Computed values

| compound | space group | functional | result |
|---|---|---|---|
| monoclinic Sc₂W₄Si₃C₃ | C2/m | r²SCAN | V/N 13 Å³ per atom |
| monoclinic SnBi₆Sb₂Se | C2 | r2SCAN+rVV10 | crystal density 8.64 g/cm3; cohesive energy 2.75 eV per atom; electronic density of states at the Fermi level N(EF) 0.03 per eV per atom |
| tetragonal Re₂GaGe₂Si | P4mm | r²SCAN | net magnetic moment μ 0.0 μ_B/atom |
| Na2InIrS4 | P2/c | r²SCAN | formation energy -1.0 eV per atom |
| orthorhombic KFePtO₄ | Pmc2₁ | r2SCAN+U | net magnetic moment μ 0.0 μ_B/atom |
| cubic Ga₄ON₃(111) surface | P4̄3m | r²SCAN | E_surf 0.8 J m-2 |
| PdPtS2 | P42/m | HSE | formation energy -0.6 eV per atom |
| orthorhombic NiAlBO₄ | Pnma | r2SCAN+U | shear modulus μ 123 GPa; elastic modulus 308 GPa |
| tetragonal TiSnO₃ | - | a switching path (energies and Berry phases in r2SCAN) | ideal switching field 15.5 MV/cm |
| tetragonal TaNb₂HO₃ | P4/mmm | r²SCAN | crystal density 9.10 g/cm3; E_hull (compound itself excluded from the hull) 68 meV per atom; cohesive energy 6.42 eV per atom; electronic density of states at the Fermi level N(EF) 0.38 per eV per atom |
| tetragonal ordered YSe₀.₇₅S₀.₂₅ | I4/mmm | linear response in PBEsol | electron-phonon coupling constant λ 0.73 |
| trigonal Pb₃SbTe₂(112̄3) surface | P3̄m1 | r2SCAN+rVV10 | E_surf 0.4 J m-2 |